DFT results

LiC2HO4·H2O in P1, No. 1 by DFT-r2SCAN => bulk over shear modulus 1.87, longitudinal sound speed 5.57 km/s, transverse sound speed 3.11 km/s, mean sound speed 3.46 km/s, Debye temperature 493 K, minimum lattice thermal conductivity 1.5 W/(m K)
HfS3Zr in C2/m, No. 12 by DFT-r2SCAN (remark: metallic, and in good metals electrons carry most of the heat) => bulk over shear modulus 1.66, longitudinal sound speed 5.10 km/s, transverse sound speed 2.95 km/s, mean sound speed 3.27 km/s, Debye temperature 358 K, minimum lattice thermal conductivity 0.82 W/(m K)